First-principles data

- (001) face of monoclinic HfO₂, reconstructed while bare and then modified by O-to-S exchange at 0.9 per nm², recoil ejection of Hf from the surface, 0 K, 1.06 nm² cell, Hf kicked outward along the normal, 5 Hf-O and 1 Hf-S bonds to the surface, 0.88 Å below the topmost atom: r²SCAN molecular dynamics (remark: not checked against measurements; may be off, as the trajectory didn't conserve energy well) threshold recoil energy at which the Hf leaves as HfO₂ 14.8 eV
- Si(100)-(2×1):H surface (one H per dimer atom) after substitution of Br for H at 1.7 sites/nm², recoil ejection of SiBr from the surface, T = 0 K, supercell area 1.18 nm², outward normal recoil of the whole SiBr species, with its Si atom 2.08 Å deeper than the topmost atom and 3 Si–Si bonds to the surface: r²SCAN molecular dynamics (remark: this method missed its lab check on differences between elements' cohesive energies; a weaker kick already tears the group apart; the threshold for a recoil of one of its atoms alone could be quite different) threshold recoil energy (at which the Si leaves as Si) 18.5 eV
- rearranged form of fluorinated wurtzite ZnO(10-10), with F, recoil ejection of F from the surface, kick along the outward normal to the F atom, which has 2 F-Zn bonds to the surface and is outermost, 1.34 nm² cell at 0 K: r²SCAN molecular dynamics (remark: not checked against measurements) E_th for recoil ejection 5.73 eV, minimum recoil energy for ejection over the removal energy at frozen geometry 1.03
- clean TiN(100) surface after addition of 5.6 Cl/nm², recoil ejection of TiCl from the surface, T = 0 K, supercell area 0.71 nm², outward normal recoil of the whole TiCl species, with its Ti atom 2.25 Å deeper than the topmost atom and 5 Ti–N bonds to the surface: r²SCAN molecular dynamics (remark: not checked against measurements; the threshold for a recoil of one of its atoms alone could be quite different) E_th for recoil ejection 8.23 eV, minimum recoil energy for ejection over the removal energy at frozen geometry 1.02